Computed values

HSE06 on r2SCAN geometries predicts that an O atom (bonded to 2 Ga and 1 Zn at 1.83 to 2.02 Å) in amorphous InGaZnO_x (In/Ga/Zn molar ratio 1/2/1) (pristine, quenched model 6) (remark: such values missed their lab check; a learned potential made the glass) has a NQCC C_Q for ¹⁷O of 5.49 MHz.
DFT (r2SCAN) gives an O atom (bonded to 3 In and 1 Zn; 3.24 Å from the defect) at an O vacancy (charge 0; the missing O was bonded to 2 In and 2 Zn; nearest metals In at 1.2 Å, Zn at 2.0 Å, In at 2.5 Å, Zn at 2.7 Å and Zn at 3.6 Å) in indium zinc oxide (amorphous, 1 In per 5 Zn) (remark: such values missed their lab check; a learned potential made the glass) a NQCC C_Q for ¹⁷O of -2.45 MHz and an asymmetry parameter of the nuclear quadrupole interaction of 0.88.
HSE06 on r2SCAN geometries gives an O atom (bonded to 3 In and 1 Zn; 1.63 Å from the defect) at an O vacancy holding two H (charge 0; as two H on metals; the missing O was bonded to 3 In; nearest metals In at 1.8 Å, In at 2.2 Å, In at 2.3 Å, In at 3.1 Å and In at 3.3 Å) in indium zinc oxide (amorphous, 5 In per 1 Zn) (remark: such values missed their lab check; a learned potential made the glass; includes a lasting rearrangement of the glass) a NQCC C_Q for ¹⁷O of -2.52 MHz.
DFT (r2SCAN) predicts that an O atom (bonded to 2 In and 2 Zn at 1.99 to 2.31 Å) in amorphous In-Ga-Zn oxide (In:Ga:Zn = 5:1:3) (defect-free, quenched sample 6) (remark: such values missed their lab check; a learned potential made the glass; the sign means little, as η is near 1) has a NQCC C_Q for ¹⁷O of 2.63 MHz and an asymmetry parameter of the nuclear quadrupole interaction of 0.99.
LAK on r2SCAN geometries predicts that an O atom (bonded to 3 In and 1 Ga; 3.83 Å from the defect) at an O vacancy holding two H (charge +2; as one H on metal and a hydroxyl; the missing O was bonded to 1 In and 2 Zn; nearest metals Zn at 1.9 Å, Zn at 2.0 Å, In at 2.1 Å, In at 3.3 Å and Ga at 3.4 Å) in amorphous In-Ga-Zn oxide (In:Ga:Zn = 3:1:2) (remark: such values missed their lab check; a learned potential made the glass) has a NQCC C_Q for ¹⁷O of -2.46 MHz.
HSE06 on r2SCAN geometries predicts that an O atom (bonded to 2 Ga; to 1 In and 2 Ga without the defect; 3.98 Å from the defect) at an O vacancy (charge +2; the missing O was bonded to 1 In and 2 Ga; nearest metals Ga at 1.9 Å, In at 2.2 Å, Ga at 2.3 Å, Ga at 3.2 Å and Ga at 3.3 Å) in indium gallium oxide (amorphous, 1 In per 5 Ga) (remark: such values missed their lab check; a learned potential made the glass) has a NQCC C_Q for ¹⁷O of -5.91 MHz.
HSE06 on r2SCAN geometries gives an O atom (bonded to 2 Ga and 1 Zn; 2.95 Å from the defect) at an O vacancy (charge +2; the missing O was bonded to 3 Ga; nearest metals Ga at 2.3 Å, Ga at 2.4 Å, Ga at 2.7 Å, Zn at 2.9 Å and Ga at 3.1 Å) in amorphous Ga-Zn oxide (Ga:Zn = 2:1) (remark: such values missed their lab check; a learned potential made the glass; includes a lasting rearrangement of the glass) a NQCC C_Q for ¹⁷O of 5.64 MHz.
DFT (r2SCAN) gives an O atom (bonded to 3 In and 1 Zn; 3.62 Å from the defect) at an O vacancy holding two H (charge 0; as two H on metals; the missing O was bonded to 4 In; nearest metals In at 1.7 Å, In at 2.4 Å, In at 2.4 Å, In at 2.8 Å and Zn at 3.7 Å) in indium zinc oxide (amorphous, 2 In per 1 Zn) (remark: such values missed their lab check; a learned potential made the glass; includes a lasting rearrangement of the glass) a NQCC C_Q for ¹⁷O of -2.09 MHz and an asymmetry parameter of the nuclear quadrupole interaction of 0.82.
DFT (r2SCAN) gives an O atom (bonded to 3 Ga and 1 Zn; 2.60 Å from the defect) at an O vacancy holding two H (charge +2; as one H on metal and a hydroxyl; the missing O was bonded to 1 In, 1 Ga and 1 Zn; nearest metals Ga at 2.0 Å, In at 2.2 Å, Zn at 2.2 Å, Ga at 3.2 Å and Ga at 3.8 Å) in amorphous InGaZnO_x (In/Ga/Zn molar ratio 1/4/1) (remark: such values missed their lab check; a learned potential made the glass) a NQCC C_Q for ¹⁷O of -2.30 MHz and an asymmetry parameter of the nuclear quadrupole interaction of 0.73.
HSE06 on r2SCAN geometries gives an O atom (bonded to 3 In; 2.81 Å from the defect) at an O vacancy (charge 0; the missing O was bonded to 1 In, 1 Ga and 1 Zn; nearest metals Ga at 1.6 Å, In at 1.6 Å, Zn at 2.0 Å, In at 3.3 Å and Zn at 3.4 Å) in amorphous InGaZnO_x (In/Ga/Zn molar ratio 2/1/2) (remark: such values missed their lab check; a learned potential made the glass) a NQCC C_Q for ¹⁷O of 5.32 MHz.
HSE06 on r2SCAN geometries predicts that an O atom (bonded to 3 Ga; 2.91 Å from the defect) at an O vacancy holding one H (charge -1; as H on metal; the missing O was bonded to 3 Ga; nearest metals Ga at 1.4 Å, Ga at 1.5 Å, Ga at 2.6 Å, Ga at 2.8 Å and Ga at 3.4 Å) in amorphous Ga₂O₃ (a-Ga₂O₃) (remark: such values missed their lab check; a learned potential made the glass; the structure isn't a minimum in HSE06; metals trap two of the electrons) has a NQCC C_Q for ¹⁷O of 5.93 MHz.
LAK on r2SCAN geometries predicts that an O atom (bonded to 1 In and 3 Zn; 3.15 Å from the defect) at an O vacancy holding two H (charge +2; as one H on metal and a hydroxyl; the missing O was bonded to 2 In and 1 Zn; nearest metals Zn at 1.9 Å, In at 2.0 Å, In at 2.0 Å, In at 3.2 Å and Zn at 3.9 Å) in indium zinc oxide (amorphous, 1 In per 2 Zn) (remark: such values missed their lab check; a learned potential made the glass) has a NQCC C_Q for ¹⁷O of 3.10 MHz.